Computed values

## SiO2 (amorphous, ordinary density, from bond switching), reaction Si-O + H2O → Si-OH + H-O of one molecule with one Si-O bond, at one 1.62 Å bond picked for a low transition state, with the attacked Si bonded to 4 O, and the leaving O to 2 Si at an angle of 122° to the bond
r2SCAN+rVV10 results
remark: this method missed its lab check on reaction energies; the glass is a bond-switching model; the attacked bond doesn't fully break
net reaction energy E_rxn (reference: molecule in vacuum and empty glass matrix, negative values favorable): -0.08 eV

## CHC_ad → C2_ad + H_ad on Al-terminated γ-TiAl (110)
harmonic transition-state theory on r2SCAN+rVV10//rev-vdW-DF2 results
remark: the same calculation in rev-vdW-DF2 missed its lab check on barriers; the slab's lower magnetic state isn't used
log10(k1/s⁻¹), forward step, T = 200 °C: -0.4
log10(k1/s⁻¹), forward step, T = 300 °C: 2.0
log10(k1/s⁻¹), forward step, T = 400 °C: 3.7
log10(k_rev/s⁻¹) at 300 °C, per site at unit coverages: 3.3

## a-InGaZnO4 at a low density of 4.75 g/cm³, 8 non-hydroxyl O atoms (those within 4 Å of the defect) at interstitial H (charge +1; as a hydroxyl; nearest metals Zn at 2.4 Å, Ga at 2.5 Å, Zn at 2.7 Å, Zn at 3.3 Å and Zn at 3.3 Å)
r2SCAN meta-GGA results
remark: not checked against measurements; a learned potential made the glass; includes a lasting rearrangement of the glass; without the cell's charged background, about 0.2 eV higher per unit of positive charge
mean O 1s ΔBE (initial state, same atoms, defective minus defect-free): 0.15 eV

## second transition state in the aqueous cleavage of the Si-N bond of Si(CH3)(NH2)2-NHSiH3 (a cluster model of SiCN) by acid hydrolysis with H3O⁺, 3 further explicit waters, etchant at 1 mol/L, associative path; at this point: H transfer
B3LYP-D4/C-PCM results
interatomic distance r(Si-N) for the bond to the departing group: 1.740 Å
imaginary frequency magnitude: 372 cm-1

## formation of W(s) and 6 CO(g) from W(CO)6(g)
ωB97M(2) with measured sublimation enthalpies results
remark: the same calculation in ωB97M-V missed its lab check
ΔHr at 298 K: 3.42 eV

## the aqueous cleavage of the P-O bond of PO(OH)2-OPO(OH)2 (a cluster model of phosphosilicate glass) by OH⁻, 3 further explicit waters, etchant at 1 mol/L, dissociative path
B3LYP-D4/C-PCM results
remark: this method missed its lab check
rise in G at 25 °C evaluated between the same two points as the ωB97M-V barrier: 102.1 kJ mol⁻¹

## substitutional Fe on an Ga site with added H near the amorphous Al2O3/amorphous InGaZnO4 interface, 2.3 Å into the amorphous InGaZnO4 from interface 1
HSE06 hybrid DFT results
remark: one site in one model; shallow levels aren't counted
stable charge state at the a-InGaZnO4 VBM: 2 e
stable charge state with the Fermi level at the conduction band minimum of a-InGaZnO4: 1 e

## In-Ga-Zn oxide (amorphous, 5:1:6 metal atomic ratio), In atom (bonded to 5 O; 3.08 Å from the defect) at interstitial H (charge -1; as a hydroxyl; nearest metals In at 2.6 Å, In at 2.7 Å, In at 2.7 Å, Zn at 2.8 Å and Ga at 2.9 Å)
r2SCAN meta-GGA results
remark: not checked against measurements; a learned potential made the glass; metals trap two of the electrons, and in HSE06 such forms are almost never as stable as charge +1; includes a lasting rearrangement of the glass; without the cell's charged background, about 0.2 eV higher per unit of positive charge; with the core hole its sign may differ
initial-state In 1s core-level binding energy shift relative to the In average in the defect-free film: -0.16 eV
change in the atom's initial-state In 1s binding energy on introducing the defect: 0.10 eV

## cubic Al (Fm-3m), interstitial oxygen atom at the 1/2⟨110⟩ edge dislocation, Burgers vector 1/2⟨110⟩, line along ⟨112⟩, glide plane (111), one defect per 9.8 Å of line
DFT (PBEsol) results
distance between O and its closest neighboring atom at the core: 1.92 Å
Loewdin partial charge of the oxygen atom at the dislocation core: -0.73 e
distance from the dislocation core center to the most stable site: 2.0 Å
percentage excess in Voronoi volume at its preferred site in the pristine core: 5.7 %

## C6* chain scission to 2 CCC* over Si-terminated CoSi2(111), chain-C6: a chain of bare carbon atoms
harmonic transition-state theory on r2SCAN+rVV10//rev-vdW-DF2 results
remark: the same calculation in rev-vdW-DF2 missed its lab check on barriers; the surface itself rearranges; a much lower path may exist
log10(k1/s⁻¹), forward step, T = 200 °C: -9.3
log10(k1/s⁻¹), forward step, T = 300 °C: -5.2
log10(k1/s⁻¹), forward step, T = 400 °C: -2.3
log10(k_rev/s⁻¹) at 300 °C, per site at unit coverages: 5.3

## the reaction AlH(CH3)I* → AlHI* + CH3* on Al-terminated θ-CuAl2(001)
harmonic transition-state theory on rev-vdW-DF2 results
remark: this method missed its lab check on barriers
log10(k1/s⁻¹), forward step, T = 200 °C: 5.9
log10(k1/s⁻¹), forward step, T = 300 °C: 6.9
log10(k1/s⁻¹), forward step, T = 400 °C: 7.6
log10(k_rev/s⁻¹) at 300 °C, per site at unit coverages: 8.9
log10 of the reaction probability per incident gas molecule at 300 °C: 0.0

## pristine Mo(110), reaction HfCl4 → HfCl4* (between the inhibitors) at a full inhibitor layer of trimethoxy(propyl)silane (bound by Si(nPr)(OMe)3 → SiC5H13O2* + CH2O* + ½ H2; 2.0 per nm²), less one molecule per cell,, 1.54 nm² cell, gas at 10 Pa
transition-state theory on r2SCAN+rVV10 results
remark: not checked against measurements; from a constrained structure, not a true saddle; the top may be a constrained point on the way into the layer; with estimated vibrations
Arrhenius parameter Ea for the rate constant from the adsorbed state at 250 °C: 1.95 eV
log10(ν / s⁻¹) of the reaction out of the adsorbed state at 250 °C: 13.5
base-10 logarithm of the unimolecular rate constant from the adsorbed state in s⁻¹ at 250 °C: -5.3
base-10 logarithm of the reverse rate coefficient in s⁻¹ at 250 °C: -7.9
lg of the reactive collision probability at the surface at 250 °C: 0.0

## (-111)-oriented monoclinic ZrO2 after surface hydroxylation (4.5 × 10¹⁴ OH/cm² in bridging sites), Cl atom (in Cl2HHfO; bonded to Hf, and to Zr of the surface) of the adsorbed product of the step O-HfCl3* + H2O → O-HfCl2(OH)* + HCl (earlier: HfCl4 binds at O-H and loses Cl as HCl), coverage 0.75 per nm²
HSE06 ΔSCF on r2SCAN+rVV10 geometries results
remark: its lab check passed, but had no case like this; the product may have lower forms
Cl 2p3/2 XPS peak position on a binding-energy scale zeroed at the adsorbate-free surface's vacuum level and calibrated with one measured line: 203.55 eV

## (33-62) boundary between twin-related grains of WC in the WC crystal structure
DFT (PBEsol) results
remark: not checked against measurements
W_sep: 4.90 J m-2

## an isolated pair of neutral Ca and Cr atoms, lowest electronic state found, relative to the separate atoms
scalar-relativistic Hartree-Fock results
remark: not checked against measurements
interatomic potential energy U(r) at r = 1.8 Å: 6.229 eV
interatomic potential energy U(r) at r = 2 Å: 3.859 eV
interatomic potential energy U(r) at r = 2.2 Å: 2.432 eV
interatomic potential energy U(r) at r = 2.4 Å: 1.531 eV
interatomic potential energy U(r) at r = 2.6 Å: 0.895 eV

## In-Ga-Zn oxide (amorphous, 2:1:1 metal atomic ratio), O atom (neighbours Ga at 1.94 Å (which has 5 O), Zn at 1.98 Å (4 O), In at 2.29 Å (5 O), In at 2.33 Å (5 O); 2.51 Å from the defect) at an O vacancy holding one H (charge +1; as H on metal; the missing O was bonded to 1 In, 1 Ga and 1 Zn; nearest metals Ga at 1.7 Å, Zn at 2.1 Å, In at 2.1 Å, In at 3.6 Å and In at 3.8 Å)
LAK on r2SCAN geometries results
remark: such values missed their lab check; a learned potential made the glass
nuclear quadrupole coupling constant C_Q of ¹⁷O: -3.17 MHz
asymmetry ηQ of the quadrupole coupling tensor: 0.64